formula; method; remark; BDE_298 [kJ/mol]
the gas-phase reaction Co(OAc)3 → Co(OAc)2 + OAc; CCSD(T)//PBE0-D3(BJ); "not checked against measurements; the program warned about an electronic state"; 235.0